Simulation summary

PET-OMat-S (machine-learned potential) run on Mo3Rh in No. 194 (remark: without LO-TO splitting) finished: highest optical phonon frequency at Γ = 216 cm-1